Computed values

Formula & Symmetry & System & Method & Remark & Substitutional energy [eV] \\
\hline
orthorhombic AuBa2Zn3 & Fmmm & substitutional Cd on the Au site (Cd_{Au}), 1 in 4 & vdW-DF2 & doubtful: it includes the strain energy of another functional's geometry & 1.05 \\
trigonal Mo2S8TiW & P3m1 & substitutional Cr on the Mo site (Cr_{Mo}) (site 1 of 2), 1 in 6 & r²SCAN+D3(BJ) & - & 1.21 \\
trigonal In6NP5 & P3m1 & substitutional As on the N site (As_{N}), 1 in 4 & MS1 & doubtful: it includes the strain energy of another functional's geometry & -2.09 \\
monoclinic HfK2Se4Sn & P2/m & substitutional In on the Sn site (In_{Sn}), 1 in 4 & BEEF-vdW & doubtful: it includes the strain energy of another functional's geometry & 0.22 \\
rhombohedral Ag3AsO4 & R3c & substitutional S on the O site (S_{O}) (1-fold site), 1 in 16 & PBEsol+D3 & doubtful: it includes the strain energy of another functional's geometry & 0.80 \\
trigonal C4Nb2SiTi & P3m1 & substitutional vanadium on the Nb site (site 2 of 2), 1 in 8 & r²SCAN-L & doubtful: it includes the strain energy of another functional's geometry & -0.03 \\
tetragonal Ga6Pu & P4/nbm & substitutional Pb on the Ga site (Pb_{Ga}) (5-fold site), 1 in 24 & HSE06 hybrid DFT & not the ground state; doubtful: it includes the strain energy of another functional's geometry & 0.71 \\
tetragonal CaIn6Y & P4/mmm & substitutional Sr on the Y site (Sr_{Y}), 1 in 4 & PET-MAD-S 1.6 (machine-learned potential) & - & 0.60 \\
orthorhombic GeNSc3 & Cmcm & substitutional Bi on the Sc site (Bi_{Sc}) (14-fold site), 1 in 18 & DFT-LDA & doubtful: it includes the strain energy of another functional's geometry & 3.04 \\
monoclinic F5H2K2OV & C2/c & substitutional Mn on the vanadium site (Mn_{V}), 1 in 4 & HSE06 hybrid DFT & - & 2.68 \\
D022 VAl3 & I4/mmm & Ag substituting for V, 1 in 9 & N12 & doubtful: it includes the strain energy of another functional's geometry & 2.21 \\
triclinic LaPdZn11 & P-1 & substitutional In on the Zn site (In_{Zn}) (next to 1 Pd and 9 Zn), 1 in 22 & HSE06 hybrid DFT & - & 0.09 \\